{"formula": "MoZrO2", "sg": "P-6", "xc": "WC", "remark": "doubtful: it includes the strain energy of another functional's geometry", "formation energy per atom [eV per atom]": -1.74}
{"formula": "Al2PAs", "sg": "P-4m2", "xc": "DFT-r2SCAN", "formation energy per atom [eV per atom]": -0.68}
{"formula": "TaBiCl8", "sg": "P2", "xc": "DFT-r2SCAN", "remark": "doubtful: it includes the strain energy of another functional's geometry", "formation energy per atom [eV per atom]": -1.39}
{"formula": "RbMn3TaO9", "sg": "P-6c2", "xc": "PBE+U", "formation energy per atom [eV per atom]": -2.06}
{"formula": "NbSTe", "sg": "R3m", "xc": "PBE+D3(BJ)", "formation energy per atom [eV per atom]": -0.81}
{"formula": "GeSi11", "sg": "C222", "xc": "DFT (LDA)", "remark": "doubtful: it includes the strain energy of another functional's geometry", "formation energy per atom [eV per atom]": 0.22}
{"formula": "ReCr3", "sg": "P4/mmm", "xc": "DFT-r2SCAN", "remark": "doubtful: the reference from which the result counts may be unsound", "formation energy per atom [eV per atom]": 0.21}
{"formula": "Sn2GeSi", "sg": "Pmm2", "xc": "PET-OMat-S (machine-learned potential)", "formation energy per atom [eV per atom]": 0.12}
{"formula": "Ga2MnGe", "sg": "P4_2/mnm", "xc": "DFT-PBE", "formation energy per atom [eV per atom]": -0.13}
{"formula": "NiGe", "sg": "F-43m", "xc": "WC", "remark": "doubtful: it includes the strain energy of another functional's geometry", "formation energy per atom [eV per atom]": 0.29}
{"formula": "SnBiSbTe4", "sg": "R3m", "xc": "rev-vdW-DF2", "formation energy per atom [eV per atom]": -0.20}
{"formula": "SbGaPAs", "sg": "P3m1", "xc": "DFT-PBEsol", "formation energy per atom [eV per atom]": 0.03}